DFT results

RbK2ScV2O8 (P-3m1) by r²SCAN -> mean Bader charge (Rb) 0.89 e, mean Bader charge (K) 0.85 e, mean Bader charge (Sc) 2.16 e, mean Bader charge (V) 2.23 e, mean Bader charge (O) -1.15 e